Computed values

1. Ni3Si (#221), nickel antisite on the silicon site: DFT (PBEsol) (remark: it's magnetic in only some functionals) μ_Ni of the defect atom (local, > 0 if aligned with the cell moment) 0.00 μ_B
2. gas-phase dissociative ionization e⁻ + Rh(MeCp)(C2H4)2 → Rh(C2H4)2⁺ + MeCp + 2 e⁻: PBE0-D3(BJ)//ωB97X-D3(BJ) (remark: not checked against measurements; a ground state's spin is unsure) thermochemical threshold at 0 K 10.20 eV
3. BC* dissociation into B* and C* on the Al-terminated Al3Ta(110) surface: optB88-vdW//rev-vdW-DF2 (remark: not checked against measurements) reaction energy at infinite separation of the adsorbed species 1.61 eV
4. Si (Fd-3m) with Bi on 0.781% of the Si sites (3.9×10²⁰ cm⁻³), periodic array of neutral dopants, at the undoped r2SCAN lattice, site symmetry -43m: r2SCAN meta-GGA (remark: not checked against measurements) average Bi nearest-neighbor distance 2.624 Å, Bi off-centering distance 0.00 Å, mean bond distance between the atom to be replaced and its first neighbours in the perfect host crystal 2.357 Å
5. unsupported 6-cation-layer ZrO2 (001) slab cleaved from the tetragonal P42/nmc phase, hkl in the 3.6 × 3.6 × 5.2 Å cell setting, 1 HCl/26 Å² adsorbed on each face: r2SCAN+rVV10 (remark: not checked against measurements; the film left that phase as it relaxed, and what it became depends on the search) slab energy in excess of the bulk crystal and free HCl at 0 K, divided by the total area of both surfaces 0.524 J m⁻², energy with respect to the bulk monoclinic (P21/c) phase and isolated HCl at 0 K 201.9 meV per cation, ΔE_ads per HCl vs. the bare slab (exothermic if negative) -1.814 eV
6. amorphous SiO2 with 4.1 OH per nm², etch step (*O)3Si(OH) + SF4(g) → (*O)3SiF + SF3(OH)(g) (SF4 replacing OH), at a site where one Si atom starts bonded to O at 1.59, O at 1.61, O at 1.64, O at 1.65 Å, 1.45 nm² cell: transition-state theory on ωB97M-V//r2SCAN+rVV10 (remark: r2SCAN+rVV10 missed its lab check on barriers; one patch of a glass that a learned potential made; one site of one small amorphous model; the surface is metastable, as it has a lower form) log10 of the rate per vacant site in s⁻¹ for barrier crossing from the gas phase, 1 Torr and 25 °C -12.2, log10 of the rate per vacant site in s⁻¹ for barrier crossing from the gas phase, 1 Torr and 250 °C -6.6, log10 of the rate per vacant site in s⁻¹ for barrier crossing from the gas phase, 1 Torr and 600 °C -3.5, log10 of the rate coefficient in s⁻¹ for crossing the activation barrier from the adsorbed state, 25 °C -7.9, log10 of the rate coefficient in s⁻¹ for crossing the activation barrier from the adsorbed state, 250 °C 0.6, log10 of the rate coefficient in s⁻¹ for crossing the activation barrier from the adsorbed state, 600 °C 5.2
7. bixbyite In2O3 (Ia-3), K on In's site, on the 8a site with 6 O neighbours at a mean 2.18 Å: DD-RSH-CAM (remark: this charge state isn't settled) d_min(K–O), q = -2 2.52 Å, displacement of K from the lattice site in charge state -2 0.00 Å
8. splitting of surface-bound MoF into adsorbed molybdenum and fluorine atoms on Si-terminated tetragonal MoSi2(112): rev-vdW-DF2 (remark: this method missed its lab check) transition-state energy relative to the adsorbed reactant 0.64 eV
9. amorphous Si3N4 with NH2 and NH surface densities of 4.3 and 4.3 nm⁻², respectively, C atom (bonded to 3 H and Al; one of 2 alike) of intact adsorbed AlMe2(OiPr), adsorbed at an areal density of 0.86/nm²: r2SCAN+rVV10 (remark: one small patch, and a learned potential made the glass; the surface is metastable, as it has a lower form) minimum C–H bond length 1.09 Å, d_max(C–H) 1.10 Å, C-Al bond distance 1.97 Å, vertical distance above the highest heavy atom of the adsorbate-free surface 2.1 Å
10. aqueous reaction of HF with Ge(OH)3-NHGe(OH)3 (a model cluster for the oxidised surface of germanium nitride) that breaks the Ge–N bond, 3 additional explicit H₂O, etchant at 1 mol L⁻¹, associative reaction path: PBE0-D3(BJ)/SMD//B3LYP-D4 (remark: this method missed its lab check; the change with temperature is unreliable) decadic logarithm of the Eyring–Polanyi rate per bond in s⁻¹ at 80 °C with etchant at 1 mol dm⁻³ 7.5
11. Al3Sc (#221), interstitial hydrogen atom, alternative low-energy configuration, H coordinated to 3 Al and 1 Sc, 1.72 Å from the closest Al site of the defect-free lattice: r2SCAN meta-GGA shortest H-Al interatomic distance 1.84 Å, shortest H-Sc interatomic distance 1.92 Å
12. H* + TiBr4* → HBr* + TiBr3* on Al-terminated Al3Ti(110): rev-vdW-DF2 (remark: this method missed its lab check; the program warned about an electronic state; only an estimate, as no saddle converged) activation barrier with respect to the separately adsorbed reactants 1.67 eV
13. hexagonal InN, gallium substitutional on indium: HSE06 hybrid DFT d_min(Ga–N), q = 0 1.99 Å, displacement of Ga from the lattice site in charge state 0 0.01 Å
14. hexagonal GaN, titanium substitutional on gallium, charge 0, spin 1/2, about Cs symmetry, nucleus: Ti with 4 N at 1.99 to 2.04 Å, part of the defect and with the most spin: PBEsol on HSE06 geometries (remark: transition-metal guests' couplings missed their lab check; much of the isotropic part may be the PAW potential's error; the orbital term is left out, and may be large) ⁴⁷Ti Fermi contact term a_iso 19.4 MHz
15. InGaZnO4 (#10), oxygen self-interstitial complexed with a hafnium substitutional on indium, Ga and Zn ordered in rows, charge +1, C1 but nearly Cs symmetry, local vibrational mode: the only one, mainly a stretch of O-O: r2SCAN meta-GGA (remark: its lab check passed, but had no case like this) harmonic wavenumber 982 cm-1, harmonic LVM frequency with the defect's ¹⁶O replaced by ¹⁸O 957 cm-1, harmonic vibrational frequency with one ¹⁶O atom 1.45 Å from the defect's O replaced by ¹⁸O 953 cm-1
16. gas-phase silylation WH2Cp2 + SiH4 → WH2(SiH3)Cp + CpH: ωB97X-D3(BJ) (remark: a ground state's spin is unsure) W–Si internuclear separation for the new bond in the first-listed product 2.53 Å, W-Si Mayer BO (bond formed, product 1) 0.97, Hirshfeld stockholder charge on the first product's tungsten atom 0.27 e
17. bare Pt(110) following chlorine adsorption, 6.9 × 10¹⁴ cm⁻² Cl added, removal of one surface atom as PtCl4(g), 0.87 nm² surface cell: r2SCAN+rVV10 (remark: not checked against measurements; an upper bound; its electronic state is in doubt; r2SCAN+rVV10's magnetism here may be an artefact) removal energy at the easiest site found, with any ligands taken from the surface 6.31 eV
18. Nb(110) with 3.3 Cl/nm² on the terrace, etch step *NbCl + *Cl → NbCl2(g) (the Nb is an adatom, and takes Cl from the terrace), 1.23 nm² surface cell: r2SCAN+rVV10 (remark: not checked against measurements; the saddle may be that of another motion) energy barrier 0.48 eV, Ea,rev (from the adsorbed products) 0.20 eV
19. gas-phase dissociative electron attachment e⁻ + Hdmpd → CH3CCHC(CH2)CH3 + CH3⁻, parent molecule: 2,4-dimethyl-1,3-pentadiene: CCSD(T)//ωB97X-D3(BJ) (remark: not checked against measurements) thermochemical threshold at 0 K 4.01 eV
20. reaction Rh(C2H4)2(Cp)* → Rh(cyclo[CCHCHCHCH])(C2H4)2* + H* on Rh(111) precovered with 10.2 O per nm², surface cell area 1.57 nm²: RPBE//rev-vdW-DF2 (remark: any barrier to entering the layer is left out) ETS relative to the gas-phase reactant 1.37 eV
21. wurtzite Al0.67Sc0.33N with Si on 8.33% of the cation sites and C on 8.33% of the anion sites, relaxed lattice parameters and positions (zero stress), one Al28Sc16Si4C4N44 SQS, no configurational averaging: HSE06 hybrid DFT c-axis longitudinal acoustic velocity with piezoelectric stiffening 8.94 km s⁻¹
22. polar orthorhombic (Pca21) Hf0.5Zr0.5O2 with Ba on 3.12% of the cation sites and compensating vacancies on 1.56% of the O sites, (001) film at +1% biaxial strain, one quasi-random Zr16Hf15BaO63 cell, single domain, axis 1 the long one and 3 along the polarization as counted from fluorite: r2SCAN+rVV10 clamped-ion piezoelectric constant e33 0.58 C/m2, e33 (internal-strain contribution) -2.38 C/m2, clamped-ion elastic stiffness C33 415 GPa
23. ZrO2 in the monoclinic P21/c phase with cation-site fractions of 12.5% Gd and 6.25% Si and a compensating O-site vacancy fraction of 3.12%, relaxed lattice parameters and positions (zero stress), one Zr26Gd4Si2O62 SQS, no configurational averaging: r2SCAN+rVV10 effective coordination number of oxygen 3.0, average bond distance of O to its bonded neighbors 2.081 Å
24. Ga-O bond-breaking reaction in wet etching of Ga silicate (cluster model [Ga(OH)3-OSi(OH)3]⁻) by aqueous HCl, explicit solvation by 3 extra waters, 1 molar etchant in preassociated form, bond from metal to entering group formed first: ωB97M-V/SMD//B3LYP-D4 (remark: this method missed its lab check; includes the metal's uptake of water; the metal may hold too few waters; forms with a further bridge, which can be much lower, were left out) free energy of the pre-reaction complex with respect to the isolated reactants at 25 °C -35.7 kJ/mol, ΔG(separated reactants → intermediate) at 25 °C, with the bond still intact and a new ligand other than water on the metal -47.9 kJ/mol, G_rel of transition state 2 (H transfer and Ga–O bond rupture, 25 °C, zero at the isolated reactants) -4.1 kJ/mol, relative free energy of the product complex (PC) at 25 °C, with the sum of the isolated reactants set to zero -35.0 kJ/mol